First-principles data

r²SCAN+D3(BJ) predicts that orthorhombic vanadium(IV) oxybromide (Immm) ((001)-layered antiferromagnetic order) has a volume of 20.9 Å³ per atom.